At the harmonic transition-state theory on optB88-vdW//rev-vdW-DF2 level, (CH₃)₃CNH₂* dissociation to (CH₃)₃CNH* + H* on Br/Mo(110) with 5.3 Br atoms/nm² (slab cell with a surface area of 1.12 nm²) (remark: the same calculation in rev-vdW-DF2 missed its lab check on clean surfaces' barriers; the layer rearranges into a higher form than its reference, and a lower one may exist; any barrier to entering the layer is left out; may be too fast, as any rise to the separated fragments isn't counted) shows a log10 of the reaction probability per collision from the gas (300 °C, if the layer doesn't block it) of -3.9.